Compound, Space group, System, Method, Remark, Result
Bi3Sb3Te8, C2/m, -, r²SCAN, -, density ρ 6.856 g/cm³; avg. NN distance r_NN 3.098 Å; conventional-cell β 125.7 degrees; mean interatomic distance between bismuth and its 6 nearest neighbouring atoms 3.158 Å; mean interatomic distance between antimony and its 6 nearest neighbouring atoms 3.113 Å
InNbO3, -, "neutral In vacancy in a sheet, 30-atom cell", r²SCAN, -, "vertical distance between the top and bottom atoms 5.113 Å; avg. 1NN radial relaxation around the defect (+ outward, − inward) 0.103 Å; max. displacement of host atoms 0.430 Å"
Zr-Ag-Zn-Sn compound ZrAgZnSn, Pmmm, -, r²SCAN, -, lattice parameter along the a axis 4.113 Å; lattice constant b 4.228 Å; unit cell dimension c 4.388 Å
FrY2F7 (francium yttrium fluoride), Cmmm, "Fr_i^{×} defect, 30-atom supercell", HSE06, -, computed widest gap in the density of states around E_F 7.940 eV; computed highest occupied to lowest unoccupied eigenvalue gap 0.187 eV; total spin moment m_s of the cell 1 μ_B; maximum local spin moment 0.087 μ_B
YH6Cu3O6Cl3, P-3m1, "F_Cl defect (14-fold site), 1-in-6 replacement", PBEsol+DMFT, not the ground state, maximum long-time d-shell magnetic moment in the paramagnetic phase 0.901 μ_B; maximum instantaneous local moment of a d shell 0.956 μ_B
Sc4CoPd2Zn, R-3m, -, BEEF-vdW, -, average DOS within approximately ±0.4 eV of the Fermi level 0.714 states/eV per atom
GeSiC3, R-3m, "Al_Si defect, 1-in-8 replacement", HSE06, doubtful: it includes the strain energy of another functional's geometry, substitutional energy 1.00 eV
BaMgBiH (barium magnesium bismuth hydride), P3m1, -, HSE06, -, computed smallest direct gap 2.247 eV; hole effective mass (harmonic mean over directions) 0.331 m_0